{"compound": "TaN", "space_group": "P-62m", "system": "Sn migration by the vacancy mechanism, on Ta's site, paired with a vacancy of Ta", "method": "PBEsol on r2SCAN geometries", "remark": "the same calculation in r2SCAN missed its lab check; may not be converged with the cell's size", "E_a for diffusion at constant c_v [eV]": 4.72}
{"compound": "IrAl", "space_group": "No. 221", "system": "Mn diffusion via vacancies, replacing aluminum, with an aluminum-site vacancy as its partner", "method": "PBEsol on r2SCAN geometries", "remark": "the same calculation in r2SCAN missed its lab check", "E_a for diffusion at constant c_v [eV]": 3.12}
{"compound": "ScAl", "space_group": "No. 221", "system": "Be diffusion via vacancies, replacing scandium, with a scandium-site vacancy as its partner", "method": "r²SCAN", "remark": "this method missed its lab check; the whole cell distorts, so it may depend on the cell's size; may not be converged with the cell's size; an upper bound", "E_a for diffusion at constant c_v [eV]": 1.48}
{"compound": "Ru2Al3", "space_group": "No. 139", "system": "Cu diffusion via vacancies, replacing ruthenium, with a ruthenium-site vacancy as its partner", "method": "optB86b-vdW on r2SCAN geometries", "remark": "the same calculation in r2SCAN missed its lab check; an upper bound", "E_a for diffusion at constant c_v [eV]": 2.85}
{"compound": "RuAl", "space_group": "No. 221", "system": "La diffusion via vacancies, replacing aluminum, with an aluminum-site vacancy as its partner", "method": "optB86b-vdW on r2SCAN geometries", "remark": "the same calculation in r2SCAN missed its lab check; a structure wasn't relaxed in its final electronic state; an upper bound; the vacancy wasn't relaxed in its final electronic state", "E_a for diffusion at constant c_v [eV]": 2.60}